r²SCAN+rVV10 gives W(110) slab, initially bare, with I surface coverage of 10.6 atoms per square nanometre (0.85 nm² cell) (remark: a rebuilt layer, which a real surface needn't reach; from a provisional projection) a pre-modification mean ICOHP of intact back bonds to W for lifted surface W coordinated by 5 added I of -2.57 eV and a post-modification mean ICOHP of intact back-bonds to W, for lifted surface W bonded to 5 added I of -1.86 eV.